Computed values

B1 HfC / PBE (remark: without LO-TO splitting) / highest optical phonon frequency at Γ: 433 1/cm